Calculated properties

| crystal | system | method | remark | result |
|---|---|---|---|---|
| amorphous indium gallium oxide with an atomic In:Ga ratio of 1:2 | O atom (neighbours Ga at 1.84 Å (which has 3 O), Ga at 1.93 Å (5 O), In at 2.10 Å (6 O); 4.67 Å from the defect) at an O vacancy holding one H (charge 0; as H on metal; the missing O was bonded to 1 In and 2 Ga; nearest metals Ga at 1.8 Å, In at 2.2 Å, Ga at 2.3 Å, Ga at 3.3 Å and Ga at 3.7 Å) | r2SCAN meta-GGA | a learned potential made the glass; this form is never the stable one in HSE06 | s contribution to the local spin moment in the PAW sphere 0.005 electrons; p-orbital spin population in the atom's PAW sphere 0.073 electrons |
| CCCC(C)O* dissociating to CCCCC* + O* on Al/Cu-terminated θ-CuAl<sub>2</sub>(101) | - | RPBE//rev-vdW-DF2 | the surface itself rearranges | intrinsic activation energy of the surface step, from the adsorbed reactant 0.96 eV |